DFT results

* InGaZnO$_{4}$ (amorphous), O atom (bonded to 2 In and 2 Ga; 2.93 Å from the defect) at an O vacancy holding one H (charge +1; as H on metal; the missing O was bonded to 2 Ga and 1 Zn; nearest metals Ga at 1.8 Å, Zn at 2.0 Å, Ga at 2.8 Å, Zn at 3.2 Å and In at 3.3 Å): DFT (r2SCAN) (remark: not checked against measurements; a learned potential made the glass; without the cell's charged background, about 0.2 eV higher per unit of positive charge; with the core hole its sign may differ) O 1s BE shift (initial state only) vs. mean O BE of the defect-free film 0.47 eV, ΔE$_{B}$(O 1s, initial state) with respect to the same site in the defect-free cell -0.06 eV